Relaxed structures from a DFT study of interstitial C at the I2 stacking fault on (0001) in Hf (P63/mmc)

They can include metastable forms and reference structures, such as a clean host or a free molecule. Learned potentials proposed many of the starting structures, and made any amorphous part.

A guest at one site (CHf120), relaxed in r2SCAN:
121
Lattice="9.5955 -5.54 0 0 11.08 0 -1.5993 -0.9233 25.3368" pbc="T T T"
Hf 6.399 -3.693 2.467
Hf 1.6 -0.925 2.47
Hf 4.8 -0.924 2.469
Hf 7.997 -0.924 2.476
Hf -0.001 1.847 2.47
Hf 3.198 1.846 2.465
Hf 6.401 1.846 2.47
Hf 1.6 4.618 2.469
Hf 4.8 4.619 2.47
Hf 7.997 4.616 2.475
Hf 0.001 7.387 2.467
Hf 3.199 7.387 2.476
Hf 4.804 -2.772 4.986
Hf 7.991 -2.776 4.986
Hf 0.005 0.002 4.987
Hf 3.198 -0.018 4.987
Hf 6.391 0.002 4.987
Hf 1.584 2.777 4.987
Hf 4.811 2.777 4.986
Hf 8 2.764 4.986
Hf 0.002 5.545 4.986
Hf 3.198 5.533 4.987
Hf 6.395 5.545 4.986
Hf 1.592 8.307 4.986
Hf 3.199 1.846 7.439
Hf 6.398 -3.693 7.532
Hf 1.591 -0.925 7.524
Hf 4.807 -0.924 7.524
Hf 8.013 -0.932 7.516
Hf -0.005 1.839 7.524
Hf 6.405 1.84 7.524
Hf 1.604 4.624 7.524
Hf 4.796 4.626 7.524
Hf 7.983 4.608 7.517
Hf 0.001 7.387 7.532
Hf 3.2 7.404 7.516
Hf -0.064 -0.038 10.046
Hf 6.461 -0.037 10.045
Hf 3.199 5.612 10.045
Hf 4.79 -2.757 10.072
Hf 8.011 -2.771 10.072
Hf 3.197 -0.012 10.058
Hf 1.589 2.773 10.058
Hf 4.807 2.775 10.057
Hf 7.979 2.768 10.071
Hf 0.008 5.526 10.072
Hf 6.387 5.525 10.071
Hf 1.606 8.322 10.072
C 3.199 1.846 11.356
Hf 8.014 -4.616 12.64
Hf 6.389 -1.834 12.639
Hf 7.982 0.923 12.64
Hf 1.607 6.449 12.639
Hf 4.791 6.45 12.64
Hf 0.01 9.247 12.64
Hf 3.198 -1.92 12.666
Hf 1.59 0.917 12.654
Hf 4.808 0.919 12.654
Hf -0.063 3.729 12.666
Hf 3.2 3.704 12.654
Hf 6.461 3.73 12.665
Hf 6.396 -3.695 15.179
Hf 1.601 -0.934 15.187
Hf 4.793 -0.932 15.187
Hf 7.98 -0.916 15.195
Hf -0.007 1.852 15.187
Hf 6.402 1.853 15.187
Hf 1.59 4.616 15.187
Hf 4.806 4.617 15.187
Hf 8.01 4.624 15.195
Hf -0.001 7.385 15.179
Hf 3.198 7.368 15.195
Hf 3.198 1.846 15.272
Hf 7.993 -4.612 17.726
Hf 6.395 -1.853 17.725
Hf 3.199 -1.841 17.724
Hf 1.586 0.915 17.725
Hf 4.813 0.915 17.725
Hf 8.002 0.928 17.725
Hf 0.006 3.69 17.724
Hf 3.199 3.71 17.725
Hf 6.392 3.69 17.724
Hf 1.593 6.464 17.725
Hf 4.805 6.465 17.725
Hf 0.003 9.227 17.726
Hf 6.396 -3.695 20.244
Hf 1.597 -0.927 20.241
Hf 4.797 -0.926 20.242
Hf 7.995 -0.924 20.235
Hf -0.004 1.846 20.241
Hf 3.199 1.846 20.246
Hf 6.398 1.845 20.242
Hf 1.598 4.616 20.242
Hf 4.797 4.617 20.242
Hf 7.996 4.616 20.236
Hf -0.002 7.385 20.244
Hf 3.198 7.385 20.235
Hf 7.997 -4.619 22.767
Hf 3.2 -1.848 22.766
Hf 6.4 -1.846 22.766
Hf 1.601 0.924 22.763
Hf 4.797 0.923 22.766
Hf 7.998 0.921 22.766
Hf 0 3.694 22.766
Hf 3.199 3.692 22.766
Hf 6.399 3.694 22.765
Hf 1.602 6.464 22.766
Hf 4.797 6.465 22.766
Hf -0.001 9.233 22.767
Hf 6.396 -3.692 25.282
Hf 1.599 -0.923 25.282
Hf 4.798 -0.925 25.282
Hf 7.994 -0.925 25.282
Hf 0.001 1.845 25.282
Hf 3.197 1.845 25.284
Hf 6.397 1.847 25.281
Hf 1.598 4.617 25.282
Hf 4.799 4.615 25.281
Hf 7.995 4.615 25.283
Hf 0.001 7.384 25.282
Hf 3.196 7.385 25.282

A guest at one site (CHf120), relaxed in r2SCAN:
121
Lattice="9.5955 -5.54 0 0 11.08 0 -1.5993 -0.9233 25.3368" pbc="T T T"
Hf 6.399 -3.693 2.464
Hf 1.6 -0.924 2.474
Hf 4.801 -0.923 2.459
Hf 7.998 -0.924 2.463
Hf 0 1.847 2.474
Hf 3.199 1.846 2.472
Hf 6.397 1.847 2.464
Hf 1.601 4.619 2.459
Hf 4.798 4.616 2.464
Hf 7.996 4.616 2.458
Hf 0.001 7.388 2.464
Hf 3.198 7.388 2.463
Hf 4.798 -2.777 4.975
Hf 7.985 -2.765 4.994
Hf -0.008 -0.005 4.991
Hf 3.205 -0.004 4.991
Hf 6.403 0.002 4.976
Hf 1.599 2.777 4.991
Hf 4.806 2.775 4.993
Hf 7.994 2.764 4.975
Hf -0.006 5.543 4.975
Hf 3.203 5.544 4.976
Hf 6.391 5.541 4.975
Hf 1.598 8.298 4.994
Hf 6.398 -3.702 7.518
Hf 1.6 -0.911 7.525
Hf 4.834 -0.943 7.494
Hf 8.005 -0.92 7.519
Hf 0.012 1.841 7.525
Hf 3.188 1.84 7.524
Hf 6.397 1.838 7.518
Hf 4.791 4.62 7.518
Hf 7.963 4.597 7.494
Hf 1.601 4.657 7.494
Hf -0.007 7.392 7.518
Hf 3.206 7.392 7.519
C 1.6 0.923 8.824
Hf 4.795 -2.763 10.074
Hf 7.933 -2.736 10.106
Hf -0.018 -0.011 10.104
Hf 3.217 -0.012 10.106
Hf 6.389 -0.002 10.075
Hf 1.598 2.791 10.106
Hf 4.859 2.805 10.107
Hf 7.998 2.778 10.075
Hf 0.005 5.533 10.074
Hf 3.193 5.534 10.075
Hf 6.405 5.537 10.075
Hf 1.598 8.237 10.106
Hf 8.002 -4.607 12.641
Hf 3.187 -1.848 12.642
Hf 4.793 0.933 12.641
Hf 7.997 0.924 12.633
Hf -0.007 3.684 12.642
Hf 3.205 3.684 12.641
Hf 4.799 6.463 12.633
Hf 0.011 9.233 12.641
Hf 6.385 -1.84 12.651
Hf 6.407 3.699 12.651
Hf 1.599 6.45 12.651
Hf 1.6 0.924 12.755
Hf 6.39 -3.699 15.191
Hf 1.598 -0.946 15.204
Hf 4.784 -0.918 15.189
Hf 7.996 -0.916 15.191
Hf 6.402 1.841 15.191
Hf -0.02 1.856 15.204
Hf 3.217 1.857 15.204
Hf 1.598 4.601 15.189
Hf 4.796 4.624 15.191
Hf 8.007 4.623 15.188
Hf -0.008 7.383 15.191
Hf 3.205 7.382 15.191
Hf 7.993 -4.618 17.726
Hf 3.202 -1.849 17.726
Hf 6.397 -1.846 17.716
Hf 1.6 0.924 17.736
Hf 4.802 0.922 17.726
Hf 7.997 0.924 17.726
Hf 0 3.697 17.726
Hf 3.2 3.697 17.726
Hf 6.399 3.694 17.716
Hf 1.6 6.462 17.716
Hf 4.799 6.464 17.726
Hf -0.003 9.231 17.726
Hf 6.396 -3.691 20.24
Hf 1.598 -0.923 20.24
Hf 4.799 -0.926 20.238
Hf 7.993 -0.925 20.239
Hf 0 1.845 20.24
Hf 3.196 1.845 20.24
Hf 6.397 1.849 20.239
Hf 1.598 4.618 20.238
Hf 4.8 4.615 20.239
Hf 7.994 4.615 20.239
Hf 0.001 7.384 20.24
Hf 3.196 7.384 20.239
Hf 7.997 -4.617 22.764
Hf 3.198 -1.846 22.762
Hf 6.398 -1.847 22.764
Hf 1.599 0.923 22.768
Hf 4.799 0.924 22.762
Hf 7.997 0.924 22.762
Hf 0.001 3.692 22.762
Hf 3.199 3.693 22.762
Hf 6.399 3.694 22.763
Hf 1.599 6.464 22.764
Hf 4.799 6.463 22.762
Hf 0 9.233 22.764
Hf 6.397 -3.696 25.281
Hf 1.598 -0.925 25.284
Hf 4.797 -0.923 25.277
Hf 7.997 -0.923 25.277
Hf -0.002 1.846 25.284
Hf 3.198 1.846 25.282
Hf 6.396 1.845 25.276
Hf 1.599 4.616 25.277
Hf 4.796 4.616 25.276
Hf 7.998 4.617 25.283
Hf -0.002 7.387 25.281
Hf 3.2 7.386 25.277

A guest at one site (CHf120), relaxed in r2SCAN:
121
Lattice="9.5955 -5.54 0 0 11.08 0 -1.5993 -0.9233 25.3368" pbc="T T T"
Hf 6.386 -3.686 2.459
Hf 1.587 -0.914 2.488
Hf 4.8 -0.934 2.461
Hf 8.007 -0.916 2.461
Hf 0.001 1.832 2.488
Hf 3.212 1.855 2.458
Hf 6.388 1.852 2.46
Hf 1.591 4.624 2.461
Hf 4.798 4.606 2.46
Hf 8.011 4.625 2.489
Hf 0.001 7.374 2.459
Hf 3.21 7.392 2.461
Hf 4.791 -2.767 4.993
Hf 7.976 -2.744 4.966
Hf 3.23 0.003 4.966
Hf 6.396 0 4.966
Hf 7.981 2.74 4.966
Hf 1.618 2.796 4.966
Hf 4.802 2.773 4.992
Hf -0.001 5.533 4.993
Hf 3.197 5.54 4.966
Hf 6.363 5.542 4.966
Hf 1.612 8.28 4.966
Hf -0.002 -0.001 5.17
Hf 6.409 -3.7 7.531
Hf 1.795 -1.034 7.523
Hf 4.869 -0.934 7.541
Hf 7.972 -0.856 7.542
C -0.001 0 7.526
Hf 3.188 1.841 7.53
Hf 6.353 1.792 7.542
Hf 0.002 2.071 7.523
Hf 7.801 4.504 7.524
Hf 4.728 4.606 7.542
Hf 1.625 4.684 7.541
Hf 3.244 7.332 7.542
Hf 0 7.401 7.531
Hf 0 0 9.884
Hf 4.806 -2.776 10.091
Hf 8.001 -2.728 10.1
Hf 3.231 -0.027 10.1
Hf 6.396 -0.001 10.125
Hf 1.592 2.811 10.1
Hf 4.787 2.764 10.091
Hf 7.955 2.753 10.101
Hf 3.197 5.54 10.125
Hf 6.362 5.513 10.101
Hf -0.001 5.55 10.091
Hf 1.638 8.293 10.1
Hf 8.007 -4.623 12.611
Hf 1.591 0.919 12.611
Hf 0 9.246 12.611
Hf 3.208 -1.851 12.667
Hf 6.399 -1.845 12.665
Hf 4.799 0.923 12.665
Hf 7.996 0.925 12.665
Hf 0.001 3.704 12.667
Hf 3.199 3.695 12.665
Hf 6.388 3.688 12.668
Hf 1.601 6.464 12.665
Hf 4.798 6.462 12.665
Hf 6.407 -3.699 15.186
Hf 1.593 -0.92 15.174
Hf 4.8 -0.925 15.201
Hf 7.994 -0.92 15.201
Hf -0.001 1.84 15.174
Hf 3.187 1.84 15.184
Hf 6.393 1.844 15.201
Hf 1.599 4.62 15.201
Hf 4.793 4.615 15.201
Hf 8.001 4.619 15.174
Hf 0 7.399 15.186
Hf 3.2 7.384 15.201
Hf 7.999 -4.617 17.719
Hf 3.196 -1.844 17.724
Hf 6.398 -1.848 17.725
Hf 1.6 0.924 17.718
Hf 4.797 0.926 17.725
Hf 7.999 0.924 17.725
Hf 0 3.69 17.724
Hf 3.2 3.691 17.725
Hf 6.403 3.697 17.725
Hf 1.598 6.465 17.725
Hf 4.8 6.466 17.725
Hf 0 9.236 17.719
Hf 6.399 -3.695 20.238
Hf 1.598 -0.924 20.236
Hf 4.797 -0.924 20.239
Hf 7.996 -0.924 20.239
Hf -0.001 1.846 20.236
Hf 3.195 1.845 20.238
Hf 6.396 1.848 20.239
Hf 1.598 4.616 20.239
Hf 4.798 4.615 20.239
Hf 7.995 4.616 20.241
Hf -0.001 7.389 20.238
Hf 3.198 7.387 20.239
Hf 7.997 -4.616 22.766
Hf 3.197 -1.841 22.762
Hf 6.395 -1.85 22.762
Hf 1.597 0.922 22.762
Hf 4.804 0.923 22.762
Hf 7.997 0.928 22.762
Hf 0.004 3.689 22.762
Hf 3.201 3.699 22.762
Hf 6.399 3.694 22.768
Hf 1.595 6.463 22.762
Hf 4.802 6.462 22.762
Hf 0.001 9.234 22.766
Hf 6.401 -3.697 25.283
Hf 1.594 -0.926 25.284
Hf 4.797 -0.923 25.28
Hf 7.995 -0.923 25.268
Hf -0.005 1.844 25.284
Hf 3.198 1.846 25.268
Hf 6.397 1.852 25.284
Hf 1.599 4.616 25.28
Hf 4.802 4.614 25.284
Hf 7.996 4.617 25.309
Hf -0.001 7.392 25.283
Hf 3.198 7.386 25.268

A guest at one site (CHf120), relaxed in r2SCAN:
121
Lattice="9.5955 -5.54 0 0 11.08 0 -1.5993 -0.9233 25.3368" pbc="T T T"
Hf 6.395 -3.696 2.491
Hf 1.6 -0.936 2.488
Hf 4.812 -0.93 2.481
Hf 7.998 -0.919 2.492
Hf 6.4 1.844 2.491
Hf -0.011 1.854 2.488
Hf 3.211 1.855 2.488
Hf 1.6 4.634 2.481
Hf 4.797 4.622 2.491
Hf 7.983 4.61 2.482
Hf -0.004 7.388 2.491
Hf 3.203 7.387 2.492
Hf 4.797 -2.769 5.006
Hf 7.993 -2.769 5.014
Hf -0.002 -0.001 5.003
Hf 3.199 -0.001 5.002
Hf 6.396 0 5.006
Hf 1.598 2.772 5.002
Hf 4.8 2.772 5.013
Hf 7.995 2.77 5.007
Hf 0 5.54 5.006
Hf 3.197 5.54 5.006
Hf 6.396 5.54 5.007
Hf 1.598 8.307 5.014
Hf 6.397 -3.692 7.536
Hf 1.6 -0.921 7.532
Hf 4.799 -0.922 7.533
Hf 7.997 -0.921 7.536
Hf 0.002 1.847 7.532
Hf 3.198 1.847 7.531
Hf 6.398 1.847 7.536
Hf 1.6 4.618 7.533
Hf 4.799 4.618 7.536
Hf 7.997 4.618 7.533
Hf 0 7.387 7.536
Hf 3.2 7.387 7.536
Hf 4.797 -2.769 10.076
Hf 7.996 -2.77 10.076
Hf 0.001 0.001 10.077
Hf 3.197 0.002 10.076
Hf 6.397 0.001 10.075
Hf 1.599 2.769 10.076
Hf 4.797 2.77 10.076
Hf 7.996 2.77 10.076
Hf -0.001 5.54 10.076
Hf 3.198 5.54 10.075
Hf 6.397 5.541 10.076
Hf 1.599 8.311 10.076
Hf 7.998 -4.617 12.637
Hf 3.198 -1.846 12.636
Hf 6.398 -1.846 12.637
Hf 1.598 0.923 12.635
Hf 4.798 0.924 12.637
Hf 7.996 0.924 12.637
Hf 0 3.694 12.636
Hf 3.198 3.694 12.637
Hf 6.397 3.694 12.636
Hf 1.6 6.464 12.637
Hf 4.798 6.464 12.637
Hf 0 9.236 12.637
Hf 6.396 -3.693 15.179
Hf 1.597 -0.923 15.18
Hf 4.797 -0.923 15.176
Hf 7.995 -0.922 15.176
Hf -0.001 1.846 15.18
Hf 3.197 1.847 15.179
Hf 6.396 1.846 15.176
Hf 1.599 4.617 15.176
Hf 4.796 4.617 15.176
Hf 7.996 4.617 15.181
Hf -0.001 7.387 15.179
Hf 3.198 7.386 15.176
Hf 7.995 -4.614 17.71
Hf 3.202 -1.847 17.699
Hf 6.398 -1.846 17.706
Hf 1.601 0.925 17.71
Hf 4.798 0.925 17.706
Hf 7.997 0.925 17.706
Hf 0.001 3.697 17.699
Hf 3.199 3.694 17.706
Hf 6.395 3.693 17.699
Hf 1.599 6.465 17.706
Hf 4.799 6.464 17.706
Hf 0.001 9.232 17.71
Hf 6.382 -3.685 20.231
Hf 1.61 -0.93 20.224
Hf 4.799 -0.919 20.221
Hf 7.992 -0.923 20.22
Hf 6.398 1.843 20.221
Hf -0.001 1.86 20.224
Hf 3.212 1.855 20.23
Hf 1.603 4.617 20.221
Hf 4.794 4.62 20.221
Hf 7.983 4.61 20.224
Hf -0.001 7.371 20.231
Hf 3.196 7.383 20.22
Hf 8.009 -4.622 22.735
Hf 3.221 -1.859 22.731
Hf 1.587 0.917 22.735
Hf 0 3.72 22.731
Hf 6.376 3.682 22.731
Hf 0.001 9.248 22.735
Hf 6.398 -1.843 22.758
Hf 4.8 0.923 22.758
Hf 7.994 0.924 22.758
Hf 3.199 3.696 22.758
Hf 1.602 6.464 22.758
Hf 4.797 6.463 22.758
C 0 0.001 24.024
Hf 6.374 -3.68 25.318
Hf -1.588 -0.916 25.313
Hf 1.586 -0.917 25.314
Hf 4.799 -0.921 25.291
Hf 7.993 -0.923 25.291
Hf -0.001 1.833 25.314
Hf 6.397 1.845 25.291
Hf 3.22 1.86 25.318
Hf 1.601 4.617 25.291
Hf 4.796 4.618 25.291
Hf -0.001 7.361 25.318
Hf 3.197 7.384 25.291
